Computed values

orthorhombic Zr3Cd (space group Fmmm)
functional: r²SCAN
Debye temperature derived from elastic moduli: 295.5 K